DFT results

Ge2SeTe [Pmn21] by r2SCAN -> hole effective mass (harmonic mean over directions) 0.215 mₑ
InAgI$_{2}$, sheet, uniaxial Δa/a$_{0}$ = +1.6%, with a the shortest lattice vector by LDA (remark: doubtful) -> hole effective mass (harmonic mean over directions) 0.532 mₑ
ScGe$_{2}$TaO$_{6}$ [Fm-3m] by PBEsol (remark: doubtful) -> hole effective mass (harmonic mean over directions) 1.556 mₑ
Sr3SeTe2 [P-6m2] by TASK -> hole effective mass (harmonic mean over directions) 0.643 mₑ
Mg2Cd2SeTe3 [Amm2] by PBEsol -> hole effective mass (harmonic mean over directions) 0.266 mₑ
AlInGa2O6 [R3] by PBEsol (remark: doubtful) -> hole effective mass (harmonic mean over directions) 1.574 mₑ
HfTi3O8 [Pm], +2% biaxial strain in the (001) plane, other dimensions held by SCAN -> hole effective mass (harmonic mean over directions) 2.401 mₑ
MgZn3S2Se2 [P3m1] by PBEsol -> hole effective mass (harmonic mean over directions) 0.407 mₑ